First-principles data

| formula | space group | case | method | remark | result |
|---|---|---|---|---|---|
| GaN | - | Ge–N complex (Ge_{Ga}–N_{i}), charge +1, C1 but nearly Cs symmetry, local vibrational mode: the highest of 4, mainly a stretch of N-N | PBEsol at r²SCAN's lattice | - | harmonic wavenumber 1280 cm-1 |
| uncovered (110) face of molybdenum | - | band of the in-plane vibration of H bonded to three Mo (mixed with the up-and-down vibration of H bonded to three Mo; the 2nd highest in wavenumber of 3 such; one mode per cell) at the reacting site after the step SiH3* → SiH2* + H* (earlier: SiH4 dissociates at its bond to H), cell area 1.1 nm² | r²SCAN+rVV10 | such values missed their lab check in r2SCAN+rVV10; the product may have lower forms | harmonic wavenumber 852 cm-1; harmonic wavenumber with D in place of H 603 cm-1 |
| cubic BAs | - | Si–H complex (Si_{As}–H_{i}), charge 0, Cs symmetry, local vibrational mode: the 2nd highest of 9 | PBEsol at r²SCAN's lattice | - | harmonic wavenumber (64-site cell, one k-point) 1212 cm-1 |
| bixbyite In2O3 | - | W–O complex (W_{In}–O_{i}), charge +1, C1 symmetry, local vibrational mode: the 3rd highest of 5, mostly of atoms other than the defect's O | RPBE at r²SCAN's lattice | its lab check passed, but had no case like this | harmonic wavenumber 679 cm-1 |
| InP | - | P–P complex (P_{In}–P_{In}), charge 0, C1 symmetry, local vibrational mode: the 3rd highest of 15 found about its light atoms | r2SCAN | further local modes may be missing | harmonic wavenumber 378 cm-1; harmonic wavenumber (64-site cell, one k-point) 373 cm-1 |
| uncovered (0001) face of ruthenium | - | band of the skeletal bend at C bonded to O and Ru (mixed with the skeletal bend at Ru bonded to C and 9 Ru; 4 modes per cell) at the reacting site after the step W(CO)5* → W(CO)4* + CO* (earlier: W(CO)6 dissociates at its bond to CO), cell area 1.0 nm² | rev-vdW-DF2 | such values missed their lab check in r2SCAN+rVV10; the product may have lower forms | harmonic wavenumber (intensity-weighted mean) 405 cm-1 |
| hydroxylated (0001) surface of α-Al2O3 at a bridging OH coverage of 15.3 nm⁻² | - | band of the symmetric Ru-C stretch of CH bonded to two C and Ru (one mode per cell) at the reacting site after the step O-H* + Ru(EtCp)2 → O-Ru(EtCp)* + EtCpH, cell area 1.4 nm² | r²SCAN+rVV10 | such values missed their lab check in r2SCAN+rVV10; the product may have lower forms; less sure, as it couples to atoms that were held | harmonic wavenumber 435 cm-1; harmonic wavenumber with D in place of H 413 cm-1 |
| GaAs | - | Be–vacancy complex (Be_{Ga}–V_{As}), charge +2, C3v symmetry, local vibrational mode: the 2nd highest of 2 | r2SCAN | - | harmonic wavenumber 315 cm-1; harmonic wavenumber (64-site cell, one k-point) 316 cm-1 |
| otherwise H-covered Si(110) | - | band of the P-H stretch of PH2 bonded to Ge (2 modes per cell) at the reacting site after the step PH3(g) → PH2* + H* (at two bonded surface atoms (bare Ge and bare Ge)), 1.3 nm² cell | PBEsol | the product may have lower forms | harmonic wavenumber (intensity-weighted mean) 2297 cm-1 |
| CuAu-I ordered InGaAs2 | P-4m2, #115 | Be–vacancy complex (Be_{Ga}–V_{As}), In and Ga in alternate (001) planes (the real alloy is mostly random), charge 0, Cs symmetry, local vibrational mode: the 2nd highest of 3 | HSE06 at r²SCAN's lattice | - | harmonic wavenumber (64-site cell, one k-point) 528 cm-1 |
| bare Ir(111) | - | band of the antisymmetric Si-C stretch of CH3 bonded to Si (mixed with the rock of CH3 bonded to Si; 2 modes per cell) at the reacting site after the step SiHMe3 → SiMe3* + H*, 1.0 nm² cell | PBEsol | such values missed their lab check in r2SCAN+rVV10; the product may have lower forms | harmonic wavenumber (intensity-weighted mean) 648 cm-1 |
| hydroxylated monoclinic ZrO2(-111), with 4.5 bridging OH per nm² | - | band of the Hf-O stretch of O bonded to Hf and three Zr (mixed with the Zr-O stretch of O bonded to Hf and three Zr; Zr-O stretch of O bonded to Hf and Zr; one mode per cell) at the reacting site before the step O-HfCl3* + H2O → O-HfCl2(OH)* + HCl (earlier: HfCl4 binds at O-H and loses Cl as HCl), 1.3 nm² cell | rev-vdW-DF2 | such values missed their lab check in r2SCAN+rVV10; less sure, as it couples to atoms that were held | harmonic wavenumber 514 cm-1 |
| hydroxylated (101) face of α-cristobalite SiO2 with 4.9 OH nm⁻² present as single silanols | - | band of the O-H stretch of OH bonded to Si (one mode per cell) at the reacting site before the step Mg-O-H* + HfCl4 → Mg-O-HfCl3* + HCl (earlier: MgCp2 binds at O-H and loses Cp as CpH, then H2O replaces the grafted group's Cp with OH, releasing CpH), cell area 1.6 nm² | rev-vdW-DF2 | such values missed their lab check in r2SCAN+rVV10; other bonds also changed, which the equation doesn't show | harmonic wavenumber 3636 cm-1 |
| hydroxylated m-HfO2(001) with 7.6 bridging OH/nm² | - | band of the O-H stretch of weakly hydrogen-bonded OH bonded to two Hf (one mode per cell) at the reacting site before the step O-H* + (O)2HfCl2* → (O)3HfCl* + HCl (earlier: HfCl4 binds at O-H and loses Cl as HCl, then the grafted group loses Cl as HCl to another O-H; one surface proton had also moved), cell area 1.1 nm² | PBEsol | such values missed their lab check in r2SCAN+rVV10 | harmonic wavenumber 3610 cm-1 |
| uncovered (111) face of rhodium | - | band of the Mo-O stretch of O bonded to Mo (one mode per cell) at the reacting site after the step MoO2Cl* → MoO2* + Cl* (earlier: MoO2Cl2 dissociates at its bond to Cl), cell area 1.0 nm² | PBEsol | such values missed their lab check in r2SCAN+rVV10; the product may have lower forms | harmonic wavenumber 961 cm-1 |
| cubic Y2O3 | Ia-3, #206 | Al–Hf complex (Al_{Y}–Hf_{Y}), charge 0, C1 symmetry, local vibrational mode: the highest of 2 found about its light atoms, mainly a stretch of O-Al | r2SCAN | its lab check passed, but had no case like this | harmonic wavenumber 692 cm-1 |
| hexagonal GeO2 | - | Al–N complex (Al_{Ge}–N_{O}), charge +1, C1 symmetry, local vibrational mode: the highest of 5 found about its light atoms, mainly a stretch of O-N | RPBE at r²SCAN's lattice | its lab check passed, but had no case like this | harmonic wavenumber 1129 cm-1 |
| molybdenite (MoS2) | P6_3/mmc, #194 | N–P complex (N_{S}–P_{S}), 2H polytype, at the measured lattice, charge 0, C3v symmetry, local vibrational mode: the highest of 2, 2-fold degenerate | HSE06 | the structure may be metastable in r2SCAN | harmonic wavenumber 668 cm-1 |
| hexagonal La2O3 | P-3m1 | Al on La's site next to N on O's site, charge -1, at a 4-fold site of O, C1 but nearly Cs symmetry, local vibrational mode: the 4th highest of 4, mainly a stretch of O-Al | r2SCAN | its lab check passed, but had no case like this; may lie within the host's longitudinal optical band | harmonic wavenumber 580 cm-1; harmonic wavenumber (¹⁵N in place of ¹⁴N at the defect's N) 579 cm-1; harmonic wavenumber (¹⁸O in place of ¹⁶O at an O 1.84 Å from the defect's Al) 570 cm-1 |
| 2H-WSe2 | P63/mmc | Nb on W's site next to interstitial H, 2H polytype, at the measured lattice, charge 0, C2v symmetry, local vibrational mode: the 2nd highest of 4 | RPBE | - | harmonic wavenumber 1354 cm-1 |
| a-InGaZnO4 (6.9 OH/nm²) | - | band of the rock of SiH3 bonded to O (mixed with the skeletal bend at SiH3 bonded to O; 2 modes per cell) at the reacting site after the step O-H* + SiH3(NiPr2) → O-SiH3* + HNiPr2, cell area 1.2 nm² | rev-vdW-DF2 | such values missed their lab check in r2SCAN+rVV10; one small patch, and a learned potential made the glass; the product may have lower forms | harmonic wavenumber (intensity-weighted mean) 702 cm-1 |
| AlN(10-10) with 1 ML NH2 atop surface Al and 1 ML H atop surface N (one per site) | - | band of the Al-N stretch of NH2 bonded to Al and Hf (mixed with the antisymmetric Al-N stretch of NH bonded to three Al; one mode per cell) at the reacting site after the step N-H* + HfCl4 → N-HfCl3* + HCl, cell area 0.9 nm² | PBEsol | the product may have lower forms | harmonic wavenumber 605 cm-1 |
| β-phase Si3N4 (0001) surface with areal densities of 6.0 NH2/nm² and 6.0 NH/nm² | - | band of the antisymmetric N-H stretch of weakly hydrogen-bonded NH2 bonded to Si (one mode per cell) at the reacting site after the step N-H* + Hf(NEtMe)4 → N-Hf(NEtMe)3* + HNEtMe, cell area 1.5 nm² | r²SCAN+rVV10 | such values missed their lab check in r2SCAN+rVV10; the product may have lower forms | harmonic wavenumber 3595 cm-1; harmonic wavenumber with D in place of H 2650 cm-1 |
| MgO | - | B atom occupying a Mg lattice site (B_{Mg}), charge -1, C4v symmetry, local vibrational mode: the only one, mainly a stretch of O-B | PBEsol at r²SCAN's lattice | its lab check passed, but had no case like this | harmonic wavenumber 1003 cm-1 |